DFT results

Formula & System & Method & Remark & Result \\
\hline
reaction Rh(CH2CHCH2)3* + O* → Rh(CH2CHCH2)2* + CH2CHCH2O* on Rh(111) precovered with 5.7 CO per nm² & 1.57 nm² cell & harmonic transition-state theory on r2SCAN+rVV10//rev-vdW-DF2 & the same calculation in rev-vdW-DF2 missed its lab check on clean surfaces' barriers; an adsorbed state may be short-lived; the barrier may be too low, as DFT didn't follow the whole path; DFT didn't follow the whole path; the slab's lower magnetic state isn't used & log10 of the forward rate constant in s⁻¹ (200 °C, per site at unit coverages) -4.4; log10 of the forward rate constant in s⁻¹ (300 °C, per site at unit coverages) -1.3; log10 of the forward rate constant in s⁻¹ (400 °C, per site at unit coverages) 0.9 \\
the reaction MoH2(EtCp)2* + H* → MoH2(EtCp)* + EtCpH* on Mo(110) precovered with 9.1 H per nm² & 1.75 nm² cell, EtCpH: 1-ethylcyclopentadiene & harmonic transition-state theory on optB88-vdW//rev-vdW-DF2 & the same calculation in rev-vdW-DF2 missed its lab check on clean surfaces' barriers; an adsorbate's ring lies on the surface, and has nearly left its metal; the barrier may be too low, as DFT didn't follow the whole path; DFT didn't follow the whole path; may be too fast, as any rise to the separated fragments isn't counted & log10 of the forward rate constant in s⁻¹ (200 °C, per site at unit coverages) -18.1; log10 of the forward rate constant in s⁻¹ (300 °C, per site at unit coverages) -12.8; log10 of the forward rate constant in s⁻¹ (400 °C, per site at unit coverages) -9.0 \\
reaction NH$_{3}$* + I* → NH$_{2}$* + HI* on Ni/Si-terminated NiSi(010) (axes b < a < c) & - & harmonic transition-state theory on RPBE//rev-vdW-DF2 & - & log10 of the forward rate constant in s⁻¹ (200 °C, per site at unit coverages) -0.6; log10 of the forward rate constant in s⁻¹ (300 °C, per site at unit coverages) 1.9; log10 of the forward rate constant in s⁻¹ (400 °C, per site at unit coverages) 3.7; log10 of the backward rate constant in s⁻¹ (300 °C, per site at unit coverages) 11.7 \\
the reaction CCHCHCHCHC* → CCHCHCHCC* + H* on Ir(100) & - & harmonic transition-state theory on r2SCAN+rVV10//rev-vdW-DF2 & the same calculation in rev-vdW-DF2 missed its lab check on barriers & log10 of the forward rate constant in s⁻¹ (200 °C) 9.6; log10 of the forward rate constant in s⁻¹ (300 °C) 10.2; log10 of the forward rate constant in s⁻¹ (400 °C) 10.6; log10 of the backward rate constant in s⁻¹ (300 °C, per site at unit coverages) 4.9 \\